| crystal | symmetry | theory | result |
|---|---|---|---|
| Co$_5$ZnAl$_2$B$_2$ | No. 127 | DFT-r2SCAN | mean Bader basin volume (Co) 12.5 Å³; mean Bader basin volume (Zn) 11.0 Å³; mean Bader basin volume (Al) 5.4 Å³; mean Bader basin volume (B) 8.0 Å³ |
| Bi$_3$MnSe$_6$ | No. 11 | r²SCAN+rVV10 | mean Bader basin volume (Bi) 24.7 Å³; mean Bader basin volume (Mn) 11.8 Å³; mean Bader basin volume (Se) 31.2 Å³ |
| SrCu$_6$Sb$_4$ | No. 174 | DFT-r2SCAN | mean Bader basin volume (Sr) 18.6 Å³; mean Bader basin volume (Cu) 14.4 Å³; mean Bader basin volume (Sb) 25.6 Å³ |
| NiPd4Zn3 | P4/mmm | DFT-r2SCAN | mean Bader basin volume (Ni) 11.2 Å³; mean Bader basin volume (Pd) 16.2 Å³; mean Bader basin volume (Zn) 10.9 Å³ |
| YNp2O6 | P-1 | r²SCAN+U | mean Bader basin volume (Y) 12.2 Å³; mean Bader basin volume (Np) 14.9 Å³; mean Bader basin volume (O) 12.5 Å³ |
| Tl$_3$InSn$_3$S$_8$ | No. 166 | r²SCAN+rVV10 | mean Bader basin volume (Tl) 29.6 Å³; mean Bader basin volume (In) 15.0 Å³; mean Bader basin volume (Sn) 16.5 Å³; mean Bader basin volume (S) 27.2 Å³ |
| K$_2$SrOsO$_6$ | No. 87 | DFT-r2SCAN | mean Bader basin volume (K) 19.0 Å³; mean Bader basin volume (Sr) 16.4 Å³; mean Bader basin volume (Os) 8.7 Å³; mean Bader basin volume (O) 15.4 Å³ |
| Sc11Ir4 | Fm-3m | DFT-r2SCAN | mean Bader basin volume (Sc) 12.4 Å³; mean Bader basin volume (Ir) 40.1 Å³ |